Al$_2$GaIn$_3$Se$_6$, sheet by PBEsol (remark: doubtful) -> valence band maximum below the vacuum level 6.0 eV
rock-salt indium nitride by PBEsol -> lattice constant a 4.650 Å, theoretical density 8.511 g/cm3, nearest-neighbor distance averaged over all atoms 2.325 Å, average distance from In to its 6 nearest neighbors 2.325 Å; vs experiment: InN (P63mc): density 6.81 g/cm³ (298 K)
marcasite-type osmium diphosphide, (0 1 0) surface, d$_{slab}$ = 14.7 Å by AM05 -> EA 4.7 eV
AlBP$_2$ in P$\bar{4}$m2, tetragonal by AM05 -> theoretical electronic band gap 0.6 eV
gallium arsenide, (10-10) film, ~10 Å thick, outermost As replaced by N by LDA -> EA 5.0 eV
CuO$_2$Sn in P4mm, tetragonal, sheet, 2-layer stack by PBE+D3(BJ) (remark: doubtful) -> electronic density of states near the Fermi level (within about 0.2 eV) 0.327 states/eV per atom
t-tellurium, $\mathrm{Bi_{Te}}$ center, on 1 of 27 sublattice sites by PBEsol (remark: doubtful) -> substitution energy E$_{sub}$ -0.2 eV
ORb in Immm, orthorhombic, (1 0 0) surface, d$_{slab}$ = 4.2 Å by WC (remark: doubtful: it includes the strain energy of another functional's geometry) -> E$_{surf}$ 0.3 J/m²
Ge$_5$Pb$_2$Si$_5$ in P3m1, trigonal, neutral $\mathrm{H_{i}}$ center, supercell size: 36 atoms by PBE -> electronic density of states near the Fermi level (within about 0.4 eV) 0.142 states/eV per atom
Mg3Cd3S3TeSe2 in P31m by PET-MAD-S 1.6 (machine-learned potential) -> G$_{VRH}$ 17.40 GPa, modulus of elasticity (Hill average) 46.83 GPa, ω$_{max}$(Γ) of the simulation cell 335.1 cm-1, formation energy referenced to the P3m1 phases of MgCdSTe and MgCdSSe -0.938 meV/atom
AlVC2 in R3m, (11-20) surface, 4.9 Å film by PBEsol -> valence band maximum below the vacuum level 4.1 eV
Bi$_2$SbScSe$_2$Te$_4$, neutral $\mathrm{V_{Te}}$ center (next to 3 Bi, 2 Sb and 1 Sc) in a sheet, supercell size: 20 atoms by PBE (remark: doubtful) -> WF 4.8 eV
As2Se3, neutral As vacancy (6-fold site) in a sheet, 30-atom cell, Se-rich by LDA -> E$_{form}$ 2.3 eV
Sn2SSe in Pmn21 by rVV10 -> lattice constant a 4.156 Å, unit-cell edge length b 11.70 Å, c 4.520 Å
GeSi3O8 in Cmmm, neutral Ge-on-Si antisite (site 2 of 2), 24-atom cell, from the pure elements by PBEsol -> E$_{form}$ 3.4 eV
AsIn$_3$PSb in P3m1, trigonal, neutral $\mathrm{V_{As}}$ center, 24-atom supercell, referenced to the pure elements by PBEsol (remark: doubtful) -> E$_{form}$ 1.9 eV
CoNiSi$_2$ in Pmc2$_1$, orthorhombic, (1 1 0) surface, d$_{slab}$ = 8.2 Å by r2SCAN -> electronic density of states near the Fermi level (within about 0.2 eV) 0.382 states/eV per atom
PtPdNi2SiGe3 in Pm by PBEsol -> electronic density of states near the Fermi level (within about 0.4 eV) 0.284 states/eV per atom, formation energy referenced to the Pm phases of PtPdNi$_2$Si$_4$ and PtPdNi$_2$Ge$_4$ 11.42 meV/atom
chalcopyrite copper gallium diselenide, (1 1 0) surface, d$_{slab}$ = 6.0 Å by r²SCAN+D3(BJ) -> E$_{surf}$ 0.6 J/m²
Mg$_4$SSe$_3$ in R3m, rhombohedral by LDA -> lattice constant a 4.106 Å, c 40.29 Å, theoretical density 3.102 g/cm3, nearest-neighbor distance averaged over all atoms 2.497 Å, shortest interatomic contact 2.425 Å
zirconium titanate in Pc, monoclinic by LAK (remark: doubtful: it includes the strain energy of another functional's geometry) -> formation energy from the elements -3.6 eV/atom; vs experiment: ZrTiO4 (Pbcn): formation enthalpy -2024.1 kJ/mol (298 K)
KLuF4 in R-3m, (11-20) surface, 7.7 Å film by PBEsol -> EA 1.3 eV
CuAg2TeS3I in Cm by PBEsol -> volume 24 Å3/atom
Ge$_3$Sn in R3m, rhombohedral, $\mathrm{As_{Ge}}$ center (next to 1 Ge and 3 Sn), on 1 of 21 sublattice sites by PBE+D3(BJ) (remark: doubtful: it includes the strain energy of another functional's geometry) -> substitution energy E$_{sub}$ 0.2 eV
Mo$_4$Se$_7$Te in P3m1, trigonal, neutral $\mathrm{Te_{Se}}$ center (site 1 of 7), 36-atom supercell, referenced to the pure elements by MACE-MPA-0+D3(BJ) (machine-learned potential) -> E$_{form}$ 0.7 eV
SnSi4C5 in P3m1, Ga substituting for Si (site 3 of 4), 25% Ga by r2SCAN (remark: doubtful) -> mean dopant–neighbour distance over the 4 closest atoms 2.026 Å, ΔV/V (per-atom volumes) 3.639 %
3R-tungsten disulfide by HSE06@PBE -> theoretical minimum direct energy gap 2.399 eV; vs experiment: smallest direct gap 2.06 eV (3R, 77 K, A exciton transition energy, exciton binding not added)
rock-salt silver chloride in Fm$\bar{3}$m, cubic, (1 1 0) surface, d$_{slab}$ = 9.6 Å by PBEsol -> E$_{surf}$ 0.4 J/m²
Na4CuPdF8 in P-1 by SevenNet-0 (machine-learned potential) -> θ$_D$ from the mean sound velocity 267.2 K
MoNb$_2$S$_8$W in Pmm2, orthorhombic by vdW-DF2 (remark: doubtful) -> electronic density of states near the Fermi level (within about 0.4 eV) 0.454 states/eV per atom
C$_2$TlV in R3m, rhombohedral, (11$\bar{2}$0) surface, d$_{slab}$ = 7.0 Å by LDA -> E$_{surf}$ -0.1 J/m²
cubic silver oxide, (1 1 1) surface, d$_{slab}$ = 10.7 Å by LDA -> E$_{surf}$ 0.7 J/m²